compound  theory  shortest adsorbate-surface Mo-Mo bond length [Å]  shortest C-Mo distance (adsorbate C, surface Mo) [Å]  shortest H-Mo distance (adsorbate H, surface Mo) [Å]  shortest Cl-Mo distance (adsorbate Cl, surface Mo) [Å]  shortest O-Mo distance (adsorbate O, surface Mo) [Å]  Mo–C bond length in the adsorbate [Å]
MoO₂(CH₃)Cl_ads on molybdenum (110)  rev-vdW-DF2  2.48  2.54  2.13  2.71  2.09  2.17